LaSc3Te6 (space group C2/m, #12), temperature: 900, bands: hse06, carriers: electrons, doping: 19
functional: perturbation theory (r²SCAN)
electronic relative permittivity ε_el provided to AMSET: 9.1